Simulation summary

At the HSE06 level, Cu4Zn3Al2 (10-10) (space group P-3m1) (10.8 Å film) (remark: doubtful: it includes the strain energy of another functional's geometry) shows a surface energy of 1.30 J/m².

At the r2SCAN+rVV10 level, Y2Ni6B (111) (space group Fm-3m) (13.4 Å film) shows a surface energy of 1.63 J/m².

At the SevenNet-0 (machine-learned potential) level, ScAgZnAl (110) (space group F-43m) (9.1 Å film) shows a surface energy of 1.00 J/m².

At the MACE-MPA-0 (machine-learned potential) level, SrMg4 (110) (space group I4/m) (20.3 Å film) shows a surface energy of 0.59 J/m².

According to PBEsol, MgNb2Ir3 (110) (space group P4/mmm) (8.2 Å film) has a surface energy of 2.57 J/m².

According to PET-OMat-S (machine-learned potential), the (110) surface of RbCuC2 (space group P4/mmm) (6.3 Å film) has a surface energy of 0.12 J/m².

According to HSEsol, Ca2MgO3 (001) (space group Immm) (9.8 Å film) (remark: doubtful: it includes the strain energy of another functional's geometry) has a surface energy of 1.60 J/m².

According to LDA+U, SrPuO4 (11-20) (space group R-3m) (7.8 Å film) (remark: doubtful: it includes the strain energy of another functional's geometry) has a surface energy of 0.89 J/m².

At the HSEsol level, Y4TaN5 (110) (space group I4) (21.1 Å film) (remark: doubtful: it includes the strain energy of another functional's geometry) shows a surface energy of 2.00 J/m².

According to vdW-DF2, TiNbGe (100) (space group I4/mmm) (11.2 Å film) (remark: doubtful: it includes the strain energy of another functional's geometry) has a surface energy of 1.65 J/m².

At the r2SCAN+SOC level, ScZrN2 (110) (space group P4/mmm) (4.5 Å film) shows a surface energy of 1.58 J/m².

According to PBEsol, RuIr (110) (space group I41/amd) (6.7 Å film) has a surface energy of 3.40 J/m².

According to AM05, the (110) surface of LaScZn2 (space group P4/mmm) (4.9 Å film) (remark: doubtful: it includes the strain energy of another functional's geometry) has a surface energy of 1.29 J/m².

At the PET-MAD-S 1.6 (machine-learned potential) level, Y3Au2Ge4 (001) (space group C2/m) (16.0 Å film) shows a surface energy of 0.92 J/m².

According to r²SCAN, Ta2MoCrN4 (11-20) (space group P-6m2) (5.7 Å film) has a surface energy of 1.90 J/m².

At the HSE06 level, MgPd7Sb2As2 (100) (space group C2/m) (8.1 Å film) (remark: doubtful: it includes the strain energy of another functional's geometry) shows a surface energy of 0.80 J/m².

At the PBEsol level, RhCo2 (100) (space group P4/nmm) (6.5 Å film) shows a surface energy of 2.73 J/m².

At the PBEsol level, the (110) surface of AgCu6 (space group Immm) (4.2 Å film) shows a surface energy of 1.48 J/m².

At the HISS level, the (110) surface of La3Ni3Ge2 (space group Cmcm) (7.8 Å film) (remark: doubtful: it includes the strain energy of another functional's geometry) shows a surface energy of 1.14 J/m².

At the PBEsol level, RuWO5 (100) (space group Pmma) (3.8 Å film) shows a surface energy of 0.70 J/m².

At the LDA level, the (100) surface of Pb2SeTe (space group I41/amd) (9.4 Å film) (remark: doubtful: it includes the strain energy of another functional's geometry) shows a surface energy of 0.29 J/m².

According to SevenNet-l3i5 (machine-learned potential), the (100) surface of RuPS (space group P21/c) (10.7 Å film) has a surface energy of 0.78 J/m².

According to PET-MAD-S 1.6 (machine-learned potential), Ti2GaC (11-20) (space group R-3m) (4.6 Å film) has a surface energy of 2.65 J/m².

At the PBEsol level, AgCu2Zn3 (110) (space group P4/mmm) (6.0 Å film) shows a surface energy of 1.34 J/m².